SevenNet-0 (machine-learned potential) gives TaErC2 (R-3m) a bulk modulus of 195 GPa.